Computed values

Rb2ZnCoCl6 (P-3m1) by DFT-PBEsol -> volume 24.6 Å³ per atom